Density, by material and method

Na2SnS3 (C2/c): calculated: r2SCAN 3.4 g/cm³ | expt.: 3.39 g/cm³ (α (low-temperature), monoclinic, experimental density)
KSeCN (P21/c): calculated: HSE06 2.22 g/cm³; r²SCAN+rVV10 2.57 g/cm³ | expt.: 2.347 g/cm³
CdI2-type HfS2: calculated: vdW-DF-cx 6.18 g/cm³; HSE06+D3 6.32 g/cm³; optB86b-vdW 6.08 g/cm³ | expt.: 6.18 g/cm³ (pycnometry); 6.03 g/cm³ (hexagonal, theoretical density)
InCl (Cmcm): calculated: PBEsol 4.526 g/cm³; r²SCAN+rVV10 4.44 g/cm³; r2SCAN 4.23 g/cm³ | expt.: 4.18 g/cm³ (red, 298 K); 4.07 g/cm³ (α (red, orthorhombic))
beta-AgI: calculated: PBEsol 5.815 g/cm³; r2SCAN 5.48 g/cm³; PBE 5.353 g/cm³ | expt.: 5.69 g/cm³ (iodargyrite, measured specific gravity); 5.683 g/cm³ (α, hexagonal, 293 K)
Bi4GeTe7 (P-3m1): calculated: vdW-DF-cx 7.66 g/cm³; optB86b-vdW 7.49 g/cm³; r2SCAN 7.16 g/cm³ | expt.: 7.61 g/cm³ (hexagonal)
SrHgGeSe4 (Ama2): calculated: r²SCAN+rVV10 5.78 g/cm³; r2SCAN 5.624 g/cm³ | expt.: 5.814 g/cm³ (orthorhombic, 153 K, calculated from the unit cell)
Y2Mo3O12 (P-421m): calculated: r2SCAN 3.81 g/cm³ | expt.: 4.79 g/cm³ (tetragonal)